- AuCu3-type TmTl3: r2SCAN reflectance at a wavelength of 450 nm 65 %, reflectance at a wavelength of 550 nm 73 %, reflectance at a wavelength of 633 nm 79 %, reflectance at a wavelength of 650 nm 79 %